| Crystal | System | Theory | Remark | Result |
|---|---|---|---|---|
| clean AlN(10$\bar{1}$0) | N atom (in C9H17HfN2; bonded to 2 C and Hf, and to Al of the surface; one of 2 alike) of reacted HfCp(NMe2)3 (split into C9H17HfN2 (on Al and N) and C2H6N (on Al)), coverage 0.59 per nm² | HSE06 ΔSCF on r2SCAN+rVV10 geometries | not checked against measurements; other products may be lower | core-level shift of N 1s, referenced to N bonded to 2 C and Hf in isolated HfCp(NMe2)3, mean of 3 such atoms 0.90 eV |
| SiO$_2$/GaN stack with interfaces on the polar GaN faces | N atom (bonded to 1 H at 1.01 Å and 3 Ga at 1.93 to 1.95 Å; bonded to the added H; 0.9 Å into the GaN from the interface at the N face (000-1) of GaN) at interstitial H (charge +1; 0.1 Å into the amorphous SiO2 from the interface at the N face (000-1) of GaN) in a stack | r2SCAN ΔSCF on HSE06 geometries | atoms' shifts narrowly missed their lab check; one small model of the interface | N 1s core-level shift relative to the same atom in the defect-free structure 0.65 eV |